Computed values

Q: What does HSE06 ΔSCF on r2SCAN geometries give for Sc_Si in alpha-quartz silicon(IV) oxide (space group P3221, trigonal) (charge -1, atom: O with 1 Si at 1.58 Å and 1 Sc at 1.95 Å, 1.9 Å from the defect) (remark: such values missed their lab check)?
A: The core-level O 1s binding-energy shift (relative to the perfect crystal) is -2.79 eV.

Q: What does r2SCAN ΔSCF give for an O atom (neighbours Ga at 1.89 Å (which has 4 O), In at 2.05 Å (5 O), In at 2.09 Å (6 O); 3.39 Å from the defect) at interstitial H (charge -1; as H on metal; nearest metals Ga at 1.6 Å, Zn at 2.4 Å, Zn at 2.4 Å, Zn at 2.8 Å and In at 3.0 Å) in a-InGaZnO4 at a low density of 5.24 g/cm³ (remark: not checked against measurements; a learned potential made the glass; usually not the lowest form at this charge; without the cell's charged background, about 0.2 eV higher per unit of positive charge)?
A: The core-level O 1s binding-energy shift (relative to its element's mean in the defect-free film) is -0.53 eV.

Task: estimate the LAK ΔSCF on r2SCAN geometries result for an O atom (neighbours Zn at 2.18 Å (which has 5 O), In at 2.18 Å (5 O), In at 2.19 Å (6 O), In at 2.41 Å (5 O); 3.36 Å from the defect) at an O vacancy holding one H (charge -1; as H on metal; the missing O was bonded to 3 In and 1 Ga; nearest metals Ga at 1.4 Å, In at 2.0 Å, In at 2.5 Å, In at 3.6 Å and Ga at 3.9 Å) in In-Ga-Zn oxide (amorphous, 3:1:1 metal atomic ratio) (remark: not checked against measurements; a learned potential made the glass; metals trap two of the electrons, and in HSE06 such forms are almost never as stable as charge +1; without the cell's charged background, about 0.2 eV higher per unit of positive charge).
Answer: core-level O 1s binding-energy shift (relative to its element's mean in the defect-free film) -0.33 eV

Task: estimate the PBEsol ΔSCF on r2SCAN+rVV10 geometries result for an O atom (in C8H13HfO; bonded to C and Hf, and to Hf of the surface) of the adsorbed product of the step O-H* + Hf(MeCp)2Me(OMe) → O-Hf(MeCp)Me(OMe)* + MeCpH on hydroxylated monoclinic HfO2(-111) surface (2.3 terminal OH/nm², 2.3 bridging OH/nm²) (at a coverage of 0.76/nm²) (remark: not checked against measurements; the product may have lower forms).
Answer: core-level O 1s binding-energy shift (relative to O bonded to C and Hf in gaseous Hf(MeCp)2Me(OMe)) 0.42 eV